Calculated properties

r²SCAN+rVV10 run on AsCuInO5 (space group #62) finished: highest magnetic moment on any atom = 0.66 μ_B, saturation magnetisation μ_0M_s = 0.00 T, magnetic energy difference ΔE = E_other − EFM (lowest-energy other order) = -7 meV per magnetic atom
r2SCAN run on ordered Mn4In0.5Ga0.5 (space group #139) finished: G = 52 GPa, E-modulus = 128 GPa
r²SCAN+rVV10 run on AgCuI2(001) surface (space group #122) finished: γ_surf = 0.26 J/m2
r²SCAN+rVV10 run on BiLaPdS5 (space group #7) finished: cell volume per atom = 21.9 Å³/atom
r²SCAN+U run on Mg14ZnFeO16 (space group Pmmm) finished: K0 = 169 GPa
r2SCAN run on Ga4MoNi8Ta3 (space group #221) finished: magnetic moment per atom = 0.00 Bohr magnetons per atom
r2SCAN run on YMgFeCoGe2 (space group P-4m2) finished: ΔHf = -0.38 eV per atom
r²SCAN+rVV10 run on Si3S7 (space group P21/c) finished: magnetic moment per atom = 0.00 Bohr magnetons per atom
r2SCAN run on CrN9Ta17(111) surface (space group #8) finished: γ_surf = 2.95 J/m2
r2SCAN run on LiMgN8Sc5V2 (space group #160) finished: K0 = 189 GPa
r²SCAN+U run on CoF6Fe (space group #175) finished: cell volume per atom = 15.3 Å³/atom
HSE06 run on GeIn2MgN4 (space group #121) finished: calculated electronic band gap = 1.95 eV
r²SCAN+U run on BiMnO6Te (space group #14) finished: G = 56 GPa, E-modulus = 144 GPa
r2SCAN run on YPtGe (space group Pmmn) finished: magnetic moment per atom = 0.00 Bohr magnetons per atom
r2SCAN run on Pd9Te (space group #65) finished: K0 = 168 GPa
r²SCAN+U run on CrO4W (space group #109) finished: magnetic moment per atom = 0.67 Bohr magnetons per atom
r2SCAN run on Ba2F7In (space group #19) finished: cell volume per atom = 16.1 Å³/atom
r2SCAN run on Ba3Ni3As4 (space group P2/m) finished: mass density = 6.12 g cm⁻³, signed distance to the hull of all other phases (positive above) = 122 meV atom⁻¹, cohesive energy of the solid = 3.94 eV per atom, N(EF) = 0.49 per eV per atom
r²SCAN+rVV10 run on CPt3Te (space group #2) (remark: the magnetic order is undecided) finished: magnetic moment per atom = 0.04 Bohr magnetons per atom
r2SCAN run on Co13Ir2Pd2B2 (space group P2/m) finished: mass density = 10.60 g cm⁻³, signed distance to the hull of all other phases (positive above) = 120 meV atom⁻¹, cohesive energy of the solid = 5.04 eV per atom, N(EF) = 0.67 per eV per atom
r²SCAN+rVV10 run on 2H-NbS2 (space group P63/mmc) finished: mass density = 4.45 g cm⁻³, signed distance to the hull of all other phases (positive above) = -2 meV atom⁻¹; vs measured: density = 4.41 g/cm³ (hexagonal)
r2SCAN run on B27 SiTi finished: negative of the reaction energy for H2 uptake = 0.09 eV per molecule, first-step H2 uptake by mass = 1.33 %
r2SCAN run on CrFeLaMnN4 (space group #14) finished: highest magnetic moment on any atom = 2.90 μ_B, saturation magnetisation μ_0M_s = 0.00 T, modulus of the electron spin polarization P(EF) = 0.00 %
r2SCAN run on Co3Rh8Ga5 (space group Pm-3m) finished: ΔHf = -0.47 eV per atom